{"formula": "Si3Ge (P-4m2) with a substitutional Tl concentration of 7.5×10²⁰/cm³ (2.08% of Si lattice sites)", "case": "ordered alloy, periodic array of neutral dopants, site beside 2 Si and 2 Ge, at the undoped r2SCAN lattice, site symmetry mm2, no spin-orbit coupling", "xc": "LAK on r2SCAN geometries", "remark": "not checked against measurements; another form is close in energy, and other methods may prefer it", "doping-induced valence band edge shift (aligned at the host cores) [eV]": 0.214, "spectral weight P_Km(k) of the valence band edge state [%]": 83, "Tl contribution to the valence band maximum [%]": 7.3, "E_C(doped) − E_C(undoped) with the host cores aligned [eV]": 0.043, "unfolded weight at the conduction band edge E_c [%]": 96, "atom-projected weight of Tl at the conduction band edge E_C [%]": 0.9}